Calculated properties

intermetallic Nb4W4Al23Zn [No. 139] | rev-vdW-DF2 | density of states within about 0.4 eV of the Fermi level 0.353 states/eV per atom
A15 Nb3Sn [No. 223], neutral antisite Sn on the Nb sublattice, supercell of 32 atoms | LDA | density of states within about 0.4 eV of the Fermi level 0.949 states/eV per atom
intermetallic FeCoPd [No. 107], neutral antisite Fe on the Pd sublattice, supercell of 27 atoms | PBE | density of states within about 0.4 eV of the Fermi level 0.940 states/eV per atom | spin polarisation near the Fermi level -65.47 % | net spin moment of the cell 46.96 μB | largest spin moment on one atom 2.874 μB
yttrium titanium oxide YTi3O6 [No. 146] | PBE (remark: doubtful) | density of states within about 0.4 eV of the Fermi level 0.574 states/eV per atom | spin polarisation near the Fermi level 56.70 %
intermetallic PtGa [No. 5] | RPBE (remark: doubtful: the k-mesh, or the interpolation on it, may be too coarse) | density of states within about 0.4 eV of the Fermi level 0.322 states/eV per atom
intermetallic Cu3Al [No. 123] | revPBE | density of states within about 0.4 eV of the Fermi level 0.295 states/eV per atom
tantalum tin selenide TaSnSe4 [No. 164] | r²SCAN+rVV10 | density of states within about 0.4 eV of the Fermi level 0.295 states/eV per atom
tungsten nitride WN [No. 186], (10-10) face, slab thickness = 7.5 Å | r2SCAN (remark: doubtful: the cells may differ in a second way, such as a distortion that only some of them made, so their differences needn't come from the stated change) | density of states within about 0.4 eV of the Fermi level 0.523 states/eV per atom
MoS2Se2Ta [No. 187], As incorporated on the S sublattice, site fraction 1/8 | vdW-DF-cx | density of states within about 0.4 eV of the Fermi level 0.401 states/eV per atom
intermetallic LaPb3 [No. 123], neutral H at an interstitial site, 32-atom supercell at +1% (001) epitaxial strain | r2SCAN | density of states within about 0.4 eV of the Fermi level 0.562 states/eV per atom
intermetallic LiMg7 [No. 187], Zr incorporated on the Li sublattice, 11.1% Zr doping | r2SCAN | density of states within about 0.4 eV of the Fermi level 0.374 states/eV per atom
niobium molybdenum sulfide NbMoS3 [No. 11] | WC | density of states within about 0.4 eV of the Fermi level 0.393 states/eV per atom
tantalum niobium carbide Ta2NbC3 [No. 164], neutral C interstitial, supercell of 24 atoms | r2SCAN | density of states within about 0.4 eV of the Fermi level 0.305 states/eV per atom
InSbTe3 [No. 160] | PBE+D3(BJ) (remark: doubtful) | density of states within about 0.4 eV of the Fermi level 0.251 states/eV per atom
NbSiC2 [P63mc], N substituting for C (next to 3 Nb and 1 Si), 1 in 16 | PBE | density of states within about 0.4 eV of the Fermi level 0.383 states/eV per atom
intermetallic SnBi [No. 44], (100) biaxial strain, ε∥ = +2.4% | PBE | density of states within about 0.4 eV of the Fermi level 0.515 states/eV per atom